First-principles data

Within ωB97X-D3(BJ), the gas-phase abstraction Ir(CH3NC(CH3)NCH3)(CO)2 + O → Ir(CH3NC(CH3)NCH2)(CO)2 + OH (Me-amd: N,N'-dimethylacetamidinate) is found to have a partial atomic charge (Hirshfeld) on Ir in product 1 of 0.03 e, a r_O–H (new bond in product 2) of 0.98 angstrom, a Mayer bond order (MBO) of the newly formed O–H bond in the second product of 0.99 and a Hirshfeld charge on O in the second product of -0.17 e.